Task: estimate the r²SCAN ΔSCF result for the metal atom (of those within 4 Å) whose 1s level changes most at interstitial H (charge +1) in amorphous 2:1:3 indium-gallium-zinc oxide (remark: not checked against measurements; a learned potential made the glass; some sites include a lasting rearrangement of the glass).
Answer: 1σ width of the Ga 2p core-level shift (CLS) distribution for the 4 sites where that species is Ga 0.22 eV and 1σ width of the In 3d core-level shift (CLS) distribution for the 12 sites where that species is In 0.32 eV

Q: What does B3LYP-D4/C-PCM give for the first transition state in the aqueous cleavage of the Si-N bond of Si(NHSiH3)(OH)2-NHSiH3 (a cluster model of silicon nitride) by F⁻ with NH4⁺ (3 further explicit waters, etchant at 1 mol/L, its parts already together, associative path; at this point: Si-F forms)?
A: The Si(central)–N(leaving) bond length is 1.718 Å, the abs(ν_imag) is 110 cm^-1, the Si-F distance (forming bond) is 2.278 Å and the ∠(incoming group···central atom–leaving group) is 83 °.

Q: What does DD-r²SCAN give for Mn replacing Sn in rutile SnO2 (No. 136) (total spin moment of 3 μB in the 0 charge state and 4 μB in the -1 charge state) (remark: from an extrapolated curve; such barriers missed their lab check, and real ones can be far lower)?
A: The classical electron capture barrier at charge 0 from the configuration coordinate diagram is 0.00 eV.

Q: What does r²SCAN give for In2O3 (space group Ia-3) with 6.25% of the In atoms replaced by Ce (1.9×10²¹ cm⁻³) (q = 0 dopants repeated periodically, site bonded to 6 O, r2SCAN lattice constants of the undoped host, site point group 2) (remark: not checked against measurements; another form is close in energy, and other methods may prefer it; dopant states pin the Fermi level, so the carrier count is an estimate)?
A: The Δ_SOC(E_F − E_C) for the undoped host with rigid bands at the same electron concentration n is -0.001 eV.

Q: What does ωB97X-D3(BJ) give for the transition state of the gas-phase protolysis NiCp(NO) + HI → NiI(NO) + CpH (singlet PES) (remark: spin-contaminated)?
A: The imaginary-mode wavenumber (magnitude) is 614 cm^-1, the net Hirshfeld charge on the first reactant moiety is -0.01 e and the magnitude of the fragment spin population of reactant 1 is 0.02.

Task: estimate the PBEsol (partly with r²SCAN force constants) + T-matrix and Boltzmann transport result for an Ir substitutional in Ge (charge state q = 0, spin S = 1/2, defect density 1×10²⁰ cm⁻³) (remark: the same calculation in r2SCAN missed its lab check; leaves out scattering by the defect's spin or reorientation; from a small supercell, whose images affect the defect strongly; the host's gap nearly or wholly closes in this functional; sensitive to a small gap between the defect's levels).
Answer: phonon thermal conductivity at room temperature with the defect's mass mismatch but unchanged force constants 34.4 W m⁻¹ K⁻¹ and κ_lat at room temperature with the defect modeled as a pure force-constant perturbation 29.6 W m⁻¹ K⁻¹

Task: estimate the BEEF-vdW on rev-vdW-DF2 geometries result for an ordered monolayer of the carboxylic acid C13H26O2 (R-COOH → RCOO* + ½ H2, R = dodecyl) on adsorbate-free β-phase Mo2N(001) (molecules packed at 5.54 per nm², 1 to a cell) (remark: this kind of calculation missed its lab check; r2SCAN+rVV10's magnetism here may be an artefact; such changes were mostly too negative).
Answer: work function shift ΔΦ on coating -0.80 eV

Task: estimate the optB86b-vdW on r²SCAN geometries result for Os replacing C in Ta2C (No. 164) (remark: not checked against measurements).
Answer: dissolution energy of Os with bulk Os and diamond as reference states 7.51 eV

Q: What does rev-vdW-DF2 give for the formation of CH3CH(CH2)OH* and H* from CH3CH(CH3)OH* on the Rh(111) slab with EtCp preadsorbed at a surface density of 1.9 nm⁻² (in-plane cell area 1.57 nm²)?
A: The length of the breaking C-H bond in the transition state is 1.53 Å, the magnitude of the imaginary frequency at the transition state in the rigid-slab approximation is 959 cm^-1, the Bader charge on the adsorbate in the transition state (net) is -0.09 e and the change in forward activation energy on including zero-point energy is -0.17 eV.

Q: What does r²SCAN+rVV10 give for H2 adsorbed on bare hexagonal La2O3(0001) (molecular adsorption, coverage 0.83 nm⁻²)?
A: The ΔE_ads (negative means binding) is -0.10 eV.

Q: What does r²SCAN+rVV10 give for one Mg atom on a perfect InSe monolayer without a substrate (remark: not checked against measurements; may not be converged; a lower state that displaces an atom of the sheet isn't counted)?
A: The energy barrier for passing through the monolayer from its lowest-energy site is 1.17 eV.

Task: estimate the r²SCAN + Kubo-Greenwood on PBEsol geometries result for Co35Mo65 with an amorphous structure (melt-quenched, ferromagnetic initial moments, static lattice) (remark: the same calculation in PBEsol missed its lab check on glasses; this functional tends to overestimate metals' moments; a learned potential made the glass).
Answer: spin-resolved residual resistivity, spin parallel to the initial moments 210 μΩ·cm and spin-resolved residual resistivity, spin antiparallel to the initial moments 230 μΩ·cm

Q: What does r²SCAN+rVV10 give for a 2-atom Zn cluster on the bare InP(110) surface (lowest-energy structure found, unreacted with the surface) (remark: this method missed its lab check)?
A: The per-atom energy with the bulk metal as zero is 0.65 eV and the E_bind per atom, free-atom reference (positive = stable) is 1.03 eV.

Q: What does r²SCAN+rVV10 give for the reaction SiH2Cl2(g) + H* → SiH2Cl* + HCl(g) (exchange with a surface group; the molecule's Cl atom bonds to the surface group's H atom, and the rest of the molecule stays on the surface) at a surface N adatom on GaN(0001)-(2×2):H with N adatoms (A = 1.05 nm² per surface cell) (remark: not checked against measurements; a higher saddle may lie on the way; the saddle covers only a later part of the step; the saddle covers only part of the step; the saddle may be that of another motion)?
A: The E_a,rev (from adsorbed products) is 0.03 eV.

Q: What does binary-encounter-Bethe (BEB) theory on Hartree-Fock orbitals with an ωB97M-V threshold give for gaseous SiMe2(NH2)2 (name: diaminodimethylsilane) (remark: this method missed its lab check)?
A: The peak electron-impact total ionization cross section (TICS) is 14.0 Å².

Task: estimate the r²SCAN + transition-state theory result for interstitial hydrogen in amorphous indium gallium zinc oxide (In:Ga:Zn = 1:1:4) (structure 5, 156 atoms per cell) (remark: a learned potential made the glass; the activation energy is too high, to judge by measurements).
Answer: log₁₀(D / cm² s⁻¹) in charge state +1 at 100 °C -16.5, log₁₀(D / cm² s⁻¹) in charge state +1 at 200 °C -13.2, log₁₀(D / cm² s⁻¹) in charge state +1 at 300 °C -11.0 and log₁₀(D / cm² s⁻¹) in charge state +1 at 400 °C -9.6

Task: estimate the r²SCAN+rVV10 on rescaled r²SCAN geometries result for the bound Cl–vacancy pair, with the vacancy on the B site, in ZrB2 (No. 191) (remark: not checked against measurements).
Answer: common logarithm of the vacancy content per matrix atom that puts half of the Cl in Cl–vacancy complexes at 100 °C -88.6, common logarithm of the vacancy content per matrix atom that puts half of the Cl in Cl–vacancy complexes at 400 °C -49.5 and common logarithm of the vacancy content per matrix atom that puts half of the Cl in Cl–vacancy complexes at 800 °C -31.4

Task: estimate the ωB97M-V//ωB97X-D3(BJ) result for the gas-phase formation of Mo(CH2CHCH2)3Cl and Al(CH2CHCH2)Cl2 from Mo(CH2CHCH2)4 and AlCl3 via ligand exchange (remark: not checked against measurements).
Answer: heat of reaction ΔH at 298 K 68.9 kJ mol⁻¹, Gibbs free energy of the products relative to the reactants at 100 °C and 1 bar 43.6 kJ mol⁻¹, Gibbs free energy of the products relative to the reactants at 200 °C and 1 bar 37.6 kJ mol⁻¹, Gibbs free energy of the products relative to the reactants at 300 °C and 1 bar 31.6 kJ mol⁻¹ and Gibbs free energy of the products relative to the reactants at 400 °C and 1 bar 25.6 kJ mol⁻¹

Q: What does G0W0@ωB97X-D3(BJ)//ωB97X-D3(BJ) give for gaseous ZnMe(OPh) (name: methyl(phenoxo)zinc) (remark: not checked against measurements)?
A: The vertical ionization energy from occupied level 20 (counted from the HOMO, degenerate levels as one) is 22.8 eV, the vertical ionization energy from occupied level 21 (counted from the HOMO, degenerate levels as one) is 23.3 eV, the vertical ionization energy from occupied level 22 (counted from the HOMO, degenerate levels as one) is 25.9 eV and the vertical ionization energy from occupied level 23 (counted from the HOMO, degenerate levels as one) is 30.5 eV.

Q: What does r²SCAN+rVV10 give for monolayer InS isostructural with GaSe, on a monolayer of polar In2S3 isostructural with α-In2Se3 (1×1 on 1×1 supercells, polar layer strained to fit, its dipole pointing away from the GaSe-type InS on its sixfold side) (remark: not checked against measurements)?
A: The valence band maximum with respect to the top-side vacuum level, at 0.29 of the Γ→K distance is -6.563 eV, the VBM weight on layer 1 from the bottom is 11 %, the VBM weight on layer 2 from the bottom is 89 %, the E_CBM(Γ) − E_vac (top side) is -5.672 eV, the fraction of the CBM state localized on layer 1 from the bottom is 95 % and the fraction of the CBM state localized on layer 2 from the bottom is 5 %.

Q: What does r²SCAN on HSE06 geometries give for a F interstitial defect neighboring F replacing O in monoclinic ZrO2 (charge -1, spin 1/2, on the O site with 3 Zr at a mean 2.09 Å, about C1 symmetry, nucleus: Zr with 7 O at 2.05 to 2.21 Å, 4.08 Å from the atom with the most spin) (remark: hardly checked against measurements for such a metal; the orbital term is left out, and may be large; the isotropic part lacks core polarization; in a test radical the isotropic part was over 25% off the all-electron value)?
A: The ⁹¹Zr anisotropic hyperfine coupling constant b (A∥ = a + 2b) is 0.65 MHz.

Q: What does r²SCAN give for an ordered alloy with Li substituting for 1 of 16 Cu atoms in Cu (No. 225) (Cu15Li (neutral, Im-3m), loaded in tension along [110] with the transverse and shear stresses relaxed)?
A: The tensile stress (true) at 8.8% extension is 4.80 GPa and the tensile stress (true) at 10% extension is 4.27 GPa.

Q: What does RPBE//rev-vdW-DF2 give for the surface reaction (CH3)2NNH2_ads → N(CH3)2_ads + NH2_ads on Ru(0001) with a F precoverage of 11.8 × 10¹⁴ atoms/cm² (in-plane cell area 1.02 nm²) (remark: the barrier may be too high, as the path starts above the reactants' lowest state)?
A: The E_TS − E_IS, with the adsorbed reactant as initial state is 2.59 eV and the transition-state energy relative to that on the clean surface, both referenced to the gas phase is 1.72 eV.

Q: What does HSE06 give for a vacant Ga site neighboring Te replacing As in GaAs (charge -1, spin 1/2, about Cs symmetry, nucleus: As with 3 Ga at 2.42 to 2.45 Å, 3.68 Å from the atom with the most spin, mean of 2 alike) (remark: sensitive to the k-mesh)?
A: The ⁷⁵As nuclear quadrupole coupling constant is -56.0 MHz, the η is 0.20, the net unpaired spin inside the atomic Voronoi polyhedron is 0.047 electrons, the s-projected spin magnetization within the atom's PAW sphere is 0.004 electrons, the l = 1 component of the spin population in the atom's PAW sphere is 0.024 electrons and the atomic d spin population ρ_d (PAW sphere) is 0.001 electrons.